Simulation summary

Task: estimate the OFR2 result for hafnium zirconium vanadium selenide (HfZrV2Se8) (P2/m) (at 1 GPa).
Answer: density of states within about 0.4 eV of the Fermi level 0.428 states/eV per atom, spin polarisation near the Fermi level 66.43 % and largest spin moment on one atom 1.342 μB

Task: estimate the r2SCAN result for Cs2PtF6 (P-3m1) (+1.5% shear strain between [1-100] and [11-20]).
Answer: energy relative to the unstrained cell 0.182 meV/atom and shear stress 0.210 GPa

Q: What does r2SCAN give for Ti3Ni5Al4 (Pmm2)?
A: The density of states within about 0.4 eV of the Fermi level is 0.726 states/eV per atom.

Task: estimate the r2SCAN result for Ir4CuPd3 (Fmm2).
Answer: density 16.79 g/cm³, mean distance to the nearest neighbour 2.683 Å, lattice constant a 5.433 Å, lattice constant b 8.804 Å, lattice constant c 9.527 Å and mean distance from the Pd site to its 12 nearest neighbours 2.724 Å